{"formula": "Mn2RuSn", "sg": "F-43m", "case": "spins up-up-down-down", "xc": "PBEsol", "net spin moment [Bohr magnetons per atom]": 0.0}
{"formula": "Mg4CdS2Se3", "sg": "Imm2, no. 44", "xc": "HSE06", "computed lowest direct bandgap [eV]": 3.108}
{"formula": "GaBiO3", "sg": "P4mm, no. 99", "xc": "LDA", "orientationally averaged effective hole mass (harmonic average) [m_e]": 0.666}
{"formula": "SnCdPbS3", "sg": "P3m1, no. 156", "xc": "PET-OMAD-S (machine-learned potential)", "cell volume per atom [A^3/atom]": 23}
{"formula": "Au2MgF12", "sg": "P-4m2, no. 115", "xc": "r2SCAN+D3(BJ)", "cell volume per atom [A^3/atom]": 15}
{"formula": "AgCo3Ir", "sg": "R3m, no. 160", "xc": "SevenNet-l3i5 (machine-learned potential)", "ΔE_f [eV/atom]": 0.2}
{"formula": "Al4Ga2P3Sb3", "sg": "P-4m2, no. 115", "case": "-1.2% biaxial strain in the (001) plane", "xc": "rMGGAC", "computed lowest direct bandgap [eV]": 1.248}
{"formula": "Zn3Pd5", "sg": "Cmmm, no. 65", "case": "+3% biaxial strain in the (010) plane, other dimensions held", "xc": "r2SCAN", "remark": "doubtful", "E_strain [meV/atom]": 25.93}